Calculated properties

[r²SCAN] yttrium(III) chloride, two-dimensional structure: mean nearest-neighbour distance = 2.647 Å, distance between the outermost atomic planes = 2.970 Å, length of lattice vector a = 6.901 Å, average distance from the Y site to its 6 nearest neighbors = 2.647 Å
[r²SCAN] trigonal Zn6Te5Se (P31m, #157): electron effective mass m* = 0.13 m_e
[r²SCAN] cubic CoRe2Si (F-43m, #216): net magnetization = 0.5 μ_B/atom
[PET-MAD-S 1.6+D3(BJ) (machine-learned potential)] tetragonal HgZnS2 (P-4m2, #115): lowest Γ-point phonon frequency excluding acoustic modes (imaginary reported as negative) = 31.19 1/cm
[HSE] HfZrN2Cl2, sheet: calculated band-gap energy = 3.2 eV
[GGA-PBE] cubic SnAg (Pm-3m, #221): density of states within about 0.2 eV of the Fermi energy = 0.363 states/eV per atom
[HSE] WS2, sheet, +1% biaxial strain in its plane: calculated band-gap energy = 2.1 eV
[CHGNet 0.3.0 (machine-learned potential)] cubic PbHf (Pm-3m, #221): volume = 24 Å3/atom
[r²SCAN] Hf3TiSi4 (Cmmm) (remark: doubtful: it includes the strain energy of another functional's geometry): formation energy = -0.5 eV atom⁻¹
[PET-MAD-S 1.6 (machine-learned potential)] Sn5GeSi4 (R3m), -1% biaxial strain in the (11-20) plane: E(ε) − E(0) = 1.961 meV per atom, mean biaxial stress (tension positive) = -1.135 GPa
[HSE] hexagonal chromium disilicide, +1% uniaxial strain along [0001]: calculated minimum vertical band gap = 1.650 eV [experiment: unstrained CrSi2 (P6222): smallest direct gap = 0.67 eV (optical absorption)]
[PBE+U] tetragonal Mn2GdSrO5 (I4/mmm, #139): length of lattice vector a = 5.585 Å, c = 15.63 Å